Calculated properties

compound & space group & case & method & result \\
\hline
Ti2V10Cr3Mo & Pmmm & - & DFT (LDA) & density of states N(E) averaged over approximately E$_{F}$ ± 0.4 eV 1.462 states/eV per atom \\
ordered Cd$_{0.8}$Zn$_{0.2}$S$_{0.8}$Te$_{0.2}$ & R3m, rhombohedral & (11$\bar{2}$0) slab, t$_{film}$ = 4.1 Å & DFT-HSE06 & mean distance to the closest neighbouring atom 2.433 Å; slab thickness d between the centres of the outermost atoms 3.283 Å; smallest interatomic separation 2.257 Å \\
AuRh$_{2}$La$_{2}$ & Cmmm, orthorhombic & (110) slab, t$_{film}$ = 7.6 Å & DFT-PBEsol & workfunction 2.71 eV \\
NbTaN & P$\bar{3}$m1, trigonal & H$_\text{i}^{0}$ defect, supercell size: 24 atoms & DFT-HSE06 & density of states N(E) averaged over approximately E$_{F}$ ± 0.4 eV 0.349 states/eV per atom \\